DFT results

## HfCo4B4 (I41/acd)
DFT-r2SCAN results
remark: the magnetic order is undecided
maximum local magnetic moment: 0.74 Bohr magnetons
magnetic polarization J: 0.00 T
magnitude of the spin polarization at the Fermi level: 0.00 %
energy of the lowest non-ferromagnetic order relative to the ferromagnetic state: -1 meV per magnetic atom